{"compound": "AlRh", "space_group": "Pm3̄m, no. 221", "system": "randomly distributed substitutional Ti on Al sites, mean over directions with stationary atoms, defect-to-lattice-site ratio 6.1:100, or 12% of the aluminum positions", "method": "r²SCAN + Kubo-Greenwood on PBEsol geometries", "remark": "the extrapolation to zero broadening is over 20% unsure", "residual resistivity ρ0 [μΩ-cm]": 72.6, "residual resistivity per unit defect concentration [μΩ cm per % of sites]": 12}
{"compound": "Si₂Ti", "space_group": "Fddd, no. 70", "system": "randomly distributed substitutional Al on Si sites, mean over directions with stationary atoms, defect-to-lattice-site ratio 6.2:100, or 9% of the silicon positions", "method": "LDA + Kubo-Greenwood on PBEsol geometries", "residual resistivity ρ0 [μΩ-cm]": 16.5, "residual resistivity per unit defect concentration [μΩ cm per % of sites]": 2.7}